Simulation summary

1. InGa5Sb6 (P-4m2): DFT-r2SCAN calculated maximum gap around the Fermi energy 0.251 eV, calculated energy of the lowest unoccupied state relative to the highest occupied state 0.251 eV
2. Pd2PtSn2 (Cmc21), (100) surface, 4.3 Å thick layer: r2SCAN+D3(BJ)-ATM electron work function 4.58 eV
3. indium(III) nitride (InN) (F-43m), gold substituting for indium, 1/27 substitution: DFT-HSE06 (remark: doubtful: the moment doesn't fit the electron count, so bands are partly filled on this k-mesh) calculated maximum gap around the Fermi energy 0.389 eV, calculated energy of the lowest unoccupied state relative to the highest occupied state 0.000 eV, net spin magnetisation per cell 2.25 Bohr magnetons, highest spin magnetic moment among all atomic sites 0.516 Bohr magnetons; vs experiment: undoped InN (zincblende, F-43m): band gap 0.61 eV (direct)
4. NaLuPd6O8 (Pm-3), neutral antisite sodium on the palladium sublattice, 32-atom host supercell: DFT-r2SCAN (remark: doubtful: the moment doesn't fit the electron count, so bands are partly filled on this k-mesh) calculated energy of the lowest unoccupied state relative to the highest occupied state 0.000 eV
5. indium disilicate (In2Si2O7) (C2/m), tungsten substituting for silicon, 25% W doping: DFT-HSE06 calculated maximum gap around the Fermi energy 3.280 eV, calculated energy of the lowest unoccupied state relative to the highest occupied state 0.847 eV, net spin magnetisation per cell 2 Bohr magnetons, highest spin magnetic moment among all atomic sites 0.933 Bohr magnetons
6. CaAu3Zn3, slab model of the (0001) surface, around 10 Å in thickness, indices relative to the ordered structure's axes, outermost Ca exchanged for Sr: DFT-PBEsol electron work function 2.98 eV
7. Sc5FeZn4 (P4/mmm), (110) surface, 6.8 Å thick layer: DFT-HSE06 electron work function 3.89 eV
8. IrNi2 (I4/mmm): MACE-MPA-0 (machine-learned potential) enthalpy of formation 0.06 eV atom⁻¹
9. NaH3O2 (Pbca), freestanding sheet, 2 ML: HISS calculated band gap 6.55 eV
10. Sr2Pd4Zn5 (Fmmm): HISS DOS within ~0.4 eV of E_F 0.286 states/eV per atom
11. MnSbSe2Br (Pnma), (010) surface, 7.9 Å thick layer: DFT-r2SCAN (remark: not the ground state) calculated band gap 1.39 eV
12. Pb2HgO2Cl2 (C2/m), (110) surface, 3.7 Å thick layer: DFT-PBEsol EA 2.53 eV
13. Mg2TeO5 (C2/c), antimony substituting for magnesium, 1/12 substitution: DFT-PBEsol net spin magnetisation per cell 1 Bohr magnetons, highest spin magnetic moment among all atomic sites 0.171 Bohr magnetons
14. Au4CuGa2 (Pbam), (010) surface, 12.0 Å film: DFT-HSE06 calculated band gap 0.00 eV
15. Ta3C2N (Ama2): OFR2 DOS within ~0.4 eV of E_F 0.441 states/eV per atom
16. Mg2Pd5Au5 (C2/m), neutral antisite magnesium on the palladium sublattice (next to 6 Au, 2 Mg and 4 Pd), 36-atom host supercell, chemical potentials taken from the elemental phases: DFT-r2SCAN (remark: doubtful) E_form -1.06 eV